Simulation summary

We ran PBEsol on Cs3GaF6 (I4/mmm) and found that its 50th-percentile optical transition energy is 13.03 eV.

We ran optB88-vdW on monoclinic W2AlInO8 (Cm, #8) and found that its 50th-percentile optical transition energy is 5.030 eV.

We ran rev-vdW-DF2 on orthorhombic phosphorus trifluoride (PF3) (Ama2, #40) and found that its 50th-percentile optical transition energy is 10.86 eV.

We ran r²SCAN+D3(BJ) on orthorhombic silicon disulfide (biaxially strained by -1.5% in the (010) plane) and found that its 50th-percentile optical transition energy is 7.834 eV, its strain energy E_s is 2.389 meV/atom and its average in-plane normal stress (+ tensile, − compressive) is -1.020 GPa.

We ran HLE16 on MgBeZn2S4 (I-42m) and found that its 50th-percentile optical transition energy is 7.967 eV.

We ran rev-vdW-DF2 on monoclinic InAlCl6 (C2, #5) (uniaxial [100] strain of +0.5%) and found that its 50th-percentile optical transition energy is 8.889 eV, its strain energy E_s is 0.020 meV/atom and its uniaxial tensile stress (negative in compression) is 0.219 GPa.

When rhombohedral LuScC3N6 (R3, #146) is calculated with r2SCAN, the 50th-percentile optical transition energy is 6.713 eV.

When monoclinic LaYbH2O4 (Pm, #6) ((100)-plane biaxial strain: -2.4%, cell clamped out of plane) is calculated with PBEsol (remark: 4f levels left out), the 50th-percentile optical transition energy is 9.739 eV, the strain energy E_s is 11.58 meV/atom and the average in-plane normal stress (+ tensile, − compressive) is -6.625 GPa.

We ran rev-vdW-DF2 on trigonal SnGeO3 (P-31m, #162) and found that its 50th-percentile optical transition energy is 4.686 eV.

We ran PBEsol on rhombohedral CaZnCdSeO6 (R3, #146) and found that its 50th-percentile optical transition energy is 8.351 eV.

We ran PBEsol on tetragonal Ga4AlP5 (I-4m2, #119) and found that its 50th-percentile optical transition energy is 4.457 eV.

When tausonite (strontium titanate) (strained +4.5% in shear between [001] and [110]) is calculated with HSE06+BSE, the 50th-percentile optical transition energy is 5.856 eV.

We ran LDA on rhombohedral LiCa2AgCl6 (R3, #146) and found that its 50th-percentile optical transition energy is 8.592 eV.

When chalcopyrite copper gallium diselenide is calculated with r2SCAN, the 50th-percentile optical transition energy is 4.253 eV.

We ran r2SCAN on trigonal InScB2N4 (P3m1, #156) (in the unit cell of InAlB2N4) and found that its 50th-percentile optical transition energy is 7.423 eV.

We ran r²SCAN+D3(BJ) on tetragonal carbon dioxide (CO2) (P42/mnm, #136) (at a pressure of 4 GPa) and found that its 50th-percentile optical transition energy is 10.03 eV.

When tetragonal strontium orthogermanate (Sr2GeO4) (I4/mmm, #139) is calculated with r2SCAN, the 50th-percentile optical transition energy is 10.11 eV.

When rhombohedral CaSbO3 (R-3, #148) (strained +3% in shear between [11-20] and [0001]) is calculated with PBEsol, the 50th-percentile optical transition energy is 5.677 eV, the strain energy E_s is 2.130 meV/atom and the τ_shear is 1.659 GPa.

We ran r2SCAN on trigonal Mg4ZnHgAs4 (P3m1, #156) and found that its 50th-percentile optical transition energy is 3.523 eV.

We ran r2SCAN on CdSc2SnO6 (R3) (+1% uniaxial strain along [0001], other dimensions held) and found that its 50th-percentile optical transition energy is 8.222 eV, its strain energy E_s is 0.717 meV/atom and its uniaxial tensile stress (negative in compression) is 2.309 GPa.

When trigonal YLuN2 (P-3m1, #164) (at a pressure of 8 GPa) is calculated with r2SCAN, the 50th-percentile optical transition energy is 3.657 eV.

When rhombohedral Hf3TiSe8 (R-3m, #166) (in the unit cell of Hf3ZrSe8) is calculated with BEEF-vdW, the 50th-percentile optical transition energy is 2.219 eV.

We ran r2SCAN on trigonal HgZn5S5Se (P3m1, #156) (uniaxial strain ∥ [0001]: -2.4%, transverse dimensions constant) and found that its 50th-percentile optical transition energy is 6.431 eV, its strain energy E_s is 5.807 meV/atom and its uniaxial tensile stress (negative in compression) is -3.547 GPa.

We ran PBEsol on monoclinic lead magnesium tungstate (Pb2MgWO6) (P21/c, #14) and found that its 50th-percentile optical transition energy is 5.272 eV.